Compound; Symmetry; System; Theory; Result
In3Al2P5; R3m; -; PET-MAD-S 1.6 (machine-learned potential); B0 70 GPa
magnesium mercury zinc sulfide MgHg3Zn2S6; P3m1; -2.25% [0001] uniaxial strain; HSE06@PBE; calculated minimum direct band gap 1.292 eV
ordered Ag2Sb0.5As0.5; P4mm; +1.5% [100] uniaxial strain; DFT-PBE; V/N 20.5 Å^3/atom
ruthenium nickel silicide Ru2NiSi6; I4/mmm; -; DFT-PBEsol; "elastic stiffness constant C33 217.8 GPa; elastic stiffness constant C44 72.61 GPa"